First-principles data

crystal; space group; system; functional; remark; result
ZrV2Ge2; #127; -; MS-PBEl; -; density of states within about 0.4 eV of the Fermi level 0.584 states/eV per atom
delafossite CuGaO2; R-3m; Na substituting for Ga, 14.3% Na; DFT (PBEsol); -; "net spin moment of the cell 2 μB; largest spin moment on one atom 0.221 μB"
Cd2Zn2Hg2S5Te; #1; -; Stillinger-Weber (force field); -; "transverse speed of sound in a polycrystal 2.278 km/s; elastic Debye temperature 260.7 K"
SrMg2Rh2; #139; point defect Ca_Mg, 25% Ca; TM; -; density of states within about 0.4 eV of the Fermi level 0.614 states/eV per atom
Sr3Au2Ge2; #12; -; DFT (PBEsol); -; formation energy -0.66 eV/atom
MoP2; #36; point defect Y_Mo, 1 in 12; r2SCAN meta-GGA; -; density of states within about 0.4 eV of the Fermi level 0.236 states/eV per atom
CaPdGa2Ge; #107; -; r2SCAN meta-GGA; -; "lattice constant a 4.110 Å; lattice constant c 11.31 Å; density 6.234 g/cm³; mean distance to the nearest neighbour 2.630 Å; shortest distance between two atoms 2.499 Å"
(100)-oriented Ti6IrCo surface; #139; 8.5 Å film; DFT (PBEsol); -; "density of states within about 0.2 eV of the Fermi level 1.111 states/eV per atom; largest spin moment on one atom 0.000 μB"
Sr2Mg6Zn3; P-62m; (10-10) surface, 7.4 Å film; DFT (PBEsol); -; work function 3.38 eV
(111)-oriented L12 YbTl3 surface; -; 10.9 Å film; r2SCAN+rVV10; 4f levels left out; calculated band gap 0.00 eV
GeSi12C3; Cm; Al substituting for C (site 1 of 3), 1 in 6; DFT (PBEsol); -; substitution energy -0.01 eV
CdHgZn6TeSe7; Cm; -; r2SCAN meta-GGA; -; electron effective mass 0.10 m_e
ordered Hf0.5Ti0.5Ge2; #12; point defect Ta_Ti, 1 in 6; r2SCAN meta-GGA; -; "lattice constant a 9.607 Å; lattice constant b 3.180 Å; lattice constant c 7.169 Å; mean distance from the doped site to its 12 nearest neighbours 2.885 Å; change in volume per atom 0.115 %"
Mg2AuAg; #225; point defect Li_Mg, 1 in 16; DFT (PBEsol); -; density of states within about 0.4 eV of the Fermi level 0.270 states/eV per atom
Hf2Ti4In2C; #139; neutral point defect In_Ti, 36-atom cell; HSE06 hybrid DFT; -; density of states within about 0.4 eV of the Fermi level 0.602 states/eV per atom
Sc2Ir6B; #225; point defect Ti_Sc, 1 in 8; rev-vdW-DF2; doubtful: it includes the strain energy of another functional's geometry; substitution energy 0.06 eV